At the PBEsol (partly with r2SCAN force constants) + T-matrix and Boltzmann transport level, Sn_Si in 4H-SiC (4H phase, 1×10^20 cm^-3 neutral defects on hexagonal Si sites, relaxation time approximation at 300 K) (remark: the same calculation in r2SCAN missed its lab check; from a small supercell, whose images affect the defect strongly) shows a phonon frequency f_50 at 50% of the accumulated κph of 2.6 THz and a phonon MFP Λ at κ_cum/κL = 50% of 670 nm. According to hybrid DFT (HSE06), interstitial oxygen near the interface between amorphous SiO₂ and the underlying amorphous InGaZnO₄ (2.9 Å into the amorphous InGaZnO4 from interface 2, bonded to 2 O + 1 Zn at charge +2, bonded to 1 In + 1 Si + 2 Zn at charge -2) (remark: one site in one model; includes a wider rearrangement of the stack; not converged with the cell's size; an unsure charge correction; its depth differs with its charge; this method missed its lab check) has an effective correlation energy U for defect charge q = -1 of -0.78 eV. At the DFT (r2SCAN) level, o-HfO₂ (Pca2₁, polar) (stress-free, single domain, axis 1 the long one and 3 along the polarization as counted from fluorite) (remark: not checked against measurements) shows a d33 of -1.6 pm/V, a d31 of -3.5 pm/V, a d32 of -1.7 pm/V, a d15 of -3.1 pm/V, a d24 of 6.5 pm/V and an effective piezoelectric coefficient d33,f of a clamped film along c of -3.10 pm/V. According to HSE06 on r2SCAN geometries, an O atom (bonded to 4 In at 2.12 to 2.22 Å) (the lower in coupling of 2 such) in glassy In₂O₃ (defect-free, melt-quenched sample 3) (remark: such values missed their lab check; a learned potential made the glass) has a ¹⁷O C_Q of -2.62 MHz. At the r2SCAN+rVV10 level, the band of the antisymmetric N-H stretch of NH2 bonded to Si (the higher in wavenumber of 2 such; one mode per cell) at the reacting site after the step N-H* + MoO2Cl2 → N-MoO2Cl* + HCl on dimerized Si(100)-(2×1) slab with one Si–NH₂ and one Si–H bond per dimer (all Si–NH₂ on the same side of the row) (slab model with a cell area of 1.2 nm²) (remark: the product may have lower forms) shows a harmonic normal-mode frequency of 3587 cm⁻¹, an anharmonic frequency (Morse estimate) of 3429 cm⁻¹ and a ν̃_harm with H replaced by ²H of 2644 cm⁻¹. According to ωB97M-V/SMD//B3LYP-D4, the first transition state in the aqueous cleavage of the Si-O bond of SiF-O at a corner of the cage Si4O6, whose other corners bear H (a cluster model of SiO2) by HF (3 further explicit waters, etchant at 1 mol/L, associative path; at this point: Si-F forms and H transfer) has a bond order (Wiberg) of the Si–O linkage to the departing fragment of 0.70, an IAO charge on the central Si atom of 1.98 e, an IAO partial charge of the leaving oxygen atom of -1.01 e and a WBI of the forming Si–F bond of 0.15. According to DFT (r2SCAN), Pca2_1 HfO₂:Si with 3.12% Si on the cation sublattice and 3.12% uncompensated O vacancies on the O sublattice (σ = 0, single SQS configuration, Hf₃₁SiO₆₂) (remark: not checked against measurements) has an a of 5.245 Å, a unit-cell parameter b of 5.009 Å and a lattice parameter c of 5.021 Å. At the ωB97M-V//r2SCAN+rVV10 level, N₂O on F- and NH-terminated β-Si₃N₄(0001) (6.0 and 6.0 per nm², respectively) (undissociated, 0.67 molecules/nm²) (remark: not checked against measurements) shows an E_slab+ads − E_slab − E_ads,free of -0.26 eV.